First-principles data

wurtzite AlN (P63mc), Sn on Al's site, charge +1
functional: HSE06 (partly with r²SCAN force constants) + T-matrix
remark: not checked against measurements; the defect's scattering is probably a little low; a charged defect's resonance can depend on the cell's size
lowest resonant phonon-scattering frequency (sharp or broad, from the scattering phase shifts): 4.3 THz